First-principles data

| Compound | Symmetry | Case | Method | Remark | Surface energy [J m⁻²] |
|---|---|---|---|---|---|
| (110) Ni2TiSi surface | Fm-3m, #225 | spin-paired calculation | r²SCAN | - | 1.86 |
| (100) MgIn5O8 surface | F-43m, #216 | - | r²SCAN | - | 0.72 |
| (111) ScHf surface | Pmma, #51 | - | r²SCAN | - | 1.63 |
| Cs3O | P63/mcm | (11-21) surface | r2SCAN+rVV10 | - | 0.13 |
| (116) ordered Sn0.5Ge0.25Si0.25 surface | I-42d, #122 | - | r²SCAN | may be polar | 0.93 |
| Zr2Te3 | P-31c | (11-22) surface | r²SCAN | - | 0.49 |
| (100) Ba2Rh2Sn surface | C2/c, #15 | - | r2SCAN+rVV10 | - | 0.84 |
| CaLu2Co9 | R-3m | (0001) surface | r²SCAN | - | 1.88 |
| CaZn(CO3)2 | R-3 | (0001) surface | r²SCAN | - | 0.74 |
| (110) K3SiF7 surface | P4/mbm, #127 | - | r2SCAN+rVV10 | - | 0.41 |
| (210) Y3AuO surface | Pnma, #62 | - | r2SCAN+rVV10 | - | 1.49 |
| (211) Cr3Si-type V3As surface | - | - | r²SCAN | - | 2.34 |